{"compound": "rhombohedral SbSc₂Te", "space_group": "R-3m", "system": "Mo_Sc center, 1-in-14 replacement", "method": "r²SCAN+SOC", "remark": "doubtful: it includes the strain energy of another functional's geometry", "energy of substitution [eV]": 4.0}
{"compound": "hexagonal C₂PSnTi₄", "space_group": "P-6m2", "system": "Sc_Ti center (site 2 of 2), 1-in-16 replacement", "method": "r²SCAN+SOC", "remark": "doubtful: it includes the strain energy of another functional's geometry", "energy of substitution [eV]": 0.2}
{"compound": "monoclinic Bi₄SSe₅", "space_group": "Cm", "method": "r²SCAN+D3(BJ)", "electron effective mass m* [m_e]": 0.17}
{"compound": "tetragonal Bi₂IO₄Yb", "space_group": "P4/mmm", "system": "neutral I_Yb center, 32-atom simulation cell", "method": "HSE06 hybrid DFT", "DOS within ~0.4 eV of E_F [states/eV per atom]": 0.257}